DFT-r2SCAN predicts that Tl2Cu2HfSe4 (C2/m, #12) (remark: doubtful) has a hole mass (harmonic mean over directions) of 0.726 m_e. optB88-vdW gives C2H8N6NiS2 (P21/c, #14) (under 2 GPa) (remark: doubtful) a hole mass (harmonic mean over directions) of 4.309 m_e. DFT-PBEsol gives YSc2In2N5 (R3m, #160) (+2.25% axial strain in the [0001] direction) a hole mass (harmonic mean over directions) of 0.413 m_e, an energy relative to the unstrained cell of 5.834 meV/atom and a uniaxial stress, positive in tension of 6.959 GPa. DFT-HSE06 gives AgAuCdSiSe4 (I-4, #82) (remark: doubtful) a hole mass (harmonic mean over directions) of 0.278 m_e. DFT-r2SCAN gives ordered Si0.2Ge0.8 (R-3m, #166) (under 1.5 GPa) a hole mass (harmonic mean over directions) of 0.092 m_e. r2SCAN+D3(BJ) gives In2Ga4SeS5 (Cm, #8) (+5.4% shear deformation between [010] and [100]) a hole mass (harmonic mean over directions) of 0.398 m_e, an energy relative to the unstrained cell of 3.667 meV/atom and a shear stress of 0.913 GPa. optPBE-vdW predicts that Pb2Zn3STe4 (R3m) (on the lattice of Cd2Zn3STe4) has a hole mass (harmonic mean over directions) of 0.389 m_e. GFN1-xTB (tight binding) predicts that 21R-carborundum (under 8 GPa) has a hole mass (harmonic mean over directions) of 0.900 m_e. As measured, SiC (phase not stated) at ambient pressure has a hole mass of 1 m_e. DFT (LDA) gives Na3TeF (Pm-3m) (+1.5% biaxial strain in the (001) plane, other dimensions held) a hole mass (harmonic mean over directions) of 0.733 m_e, an energy relative to the unstrained cell of 2.461 meV/atom and a mean in-plane stress, positive in tension of 1.308 GPa. MGGAC predicts that InNbO4 (P2/c) (+2% biaxial strain in the (001) plane) has a hole mass (harmonic mean over directions) of 2.039 m_e. DFT-r2SCAN predicts that Pb2Zn4SSe5 (P3m1) has a hole mass (harmonic mean over directions) of 1.222 m_e. DFT-r2SCAN gives BaTiO3 (Amm2) (+5.4% shear strain between [001] and [010]) (remark: doubtful) a hole mass (harmonic mean over directions) of 1.259 m_e. rVV10 predicts that TaNb2Se6H3 (Cc, #9) (remark: doubtful: two programs disagree under rVV10) has a hole mass (harmonic mean over directions) of 2.054 m_e. DFT-r2SCAN gives CsNaInBi (R3m, #160) a hole mass (harmonic mean over directions) of 0.397 m_e. rev-vdW-DF2 gives Hf3ZrS8 (R-3m) a hole mass (harmonic mean over directions) of 0.728 m_e. DFT-r2SCAN predicts that YVO4 (I41/amd) (remark: doubtful) has a hole mass (harmonic mean over directions) of 4.208 m_e. DFT-PBEsol gives RbKNaSb (P-3m1, #164) a hole mass (harmonic mean over directions) of 0.686 m_e, a shear modulus (Hill average) of 9.26 GPa, a Young's modulus (Hill average) of 22.85 GPa, an elastic constant C11 of 30.21 GPa and an elastic constant C12 of 9.19 GPa. DFT-PBEsol gives Cs2SrS2O8 (R-3m, #166) (remark: doubtful) a hole mass (harmonic mean over directions) of 7.555 m_e. DFT-r2SCAN gives ordered Ga0.6Al0.4As (I-4m2, #119) (+3% axial strain in the [100] direction) a hole mass (harmonic mean over directions) of 0.175 m_e, an energy relative to the unstrained cell of 7.232 meV/atom and a uniaxial stress, positive in tension of 3.385 GPa. DFT-HSE06 predicts that YGaO3 (Imma, #74) (remark: doubtful) has a hole mass (harmonic mean over directions) of 0.987 m_e. DFT-r2SCAN predicts that ordered CdS0.8Se0.2 (R3m, #160) (-0.5% (0001) biaxial strain) has a hole mass (harmonic mean over directions) of 0.401 m_e, an energy relative to the unstrained cell of 0.522 meV/atom and a mean in-plane stress, positive in tension of -0.485 GPa. revTPSS predicts that Cu2GaAlO4 (P-3m1) (remark: doubtful) has a hole mass (harmonic mean over directions) of 3.047 m_e. DFT-r2SCAN predicts that LaTaN2O (Fmmm, #69) (+0.75% (001) biaxial strain) (remark: doubtful) has a hole mass (harmonic mean over directions) of 2.149 m_e. DFT-r2SCAN predicts that B5AlN4P2 (R3, #146) (+0.5% (0001) biaxial strain) has a hole mass (harmonic mean over directions) of 0.803 m_e, an energy relative to the unstrained cell of 0.855 meV/atom and a mean in-plane stress, positive in tension of 3.294 GPa. WC predicts that ordered Hg0.4Mg0.6S0.8Se0.2 (R3m, #160) (+3% shear deformation between [11-20] and [0001]) has a hole mass (harmonic mean over directions) of 0.276 m_e, an energy relative to the unstrained cell of 0.813 meV/atom and a shear stress of 0.351 GPa. rVV10 predicts that vanadium(V) sulfide (Pmmn, #59) has a hole mass (harmonic mean over directions) of 1.024 m_e. DFT-PBEsol gives Cs4CdAs2 (R-3m, #166) a hole mass (harmonic mean over directions) of 1.116 m_e, a shear modulus (Hill average) of 5.59 GPa, a Young's modulus (Hill average) of 14.63 GPa, an elastic constant C11 of 21.58 GPa and an elastic constant C12 of 8.81 GPa. DFT-PBEsol predicts that ordered Sn0.5Ge0.5O2 (Cmmm, #65) (under biaxial strain of +2.4% in the (100) plane, other dimensions fixed) has a hole mass (harmonic mean over directions) of 1.445 m_e, an energy relative to the unstrained cell of 19.30 meV/atom and a mean in-plane stress, positive in tension of 11.53 GPa. PBEsol+U predicts that cubic perovskite AgNiF3 (Pm-3m, #221) (remark: doubtful) has a hole mass (harmonic mean over directions) of 2.551 m_e. DFT-r2SCAN gives SnTiO3 (Amm2, #38) (constrained to the GeTiO3 lattice) a hole mass (harmonic mean over directions) of 0.452 m_e. DFT-PBEsol gives barium metastannate (R-3, #148) (under 10 GPa) (remark: doubtful) a hole mass (harmonic mean over directions) of 1.803 m_e. r2SCAN+rVV10 gives ordered Hf0.25Zr0.75O2 (P1, #1) (+0.75% (001) biaxial strain) a hole mass (harmonic mean over directions) of 1.842 m_e.